Simulation summary

| compound | symmetry | system | method | remark | result | experiment |
|---|---|---|---|---|---|---|
| tungsten(IV) selenide | - | ultrathin sheet | PBE | - | EA 3.55 eV | - |
| PbSiCSn | Pmm2, No. 25 | on the lattice of GeSiCSn | PBEsol | - | mean nearest-neighbor separation 2.089 Å; mean distance d_avg of the 2 nearest atoms from the Pb site 2.500 Å | - |
| wurtzite GaSb | P63mc | at 0.5 GPa | MACE-MPA-0 (machine-learned potential) | - | K0 52 GPa | GaSb (F-43m) at ambient pressure: bulk modulus = 56 GPa (polycrystal, 298 K) |
| HfSnS₂Se₂ | - | ultrathin sheet, +1% uniaxial strain in its plane, at right angles to a shortest lattice vector | HSE06 | doubtful | EA 6.11 eV | - |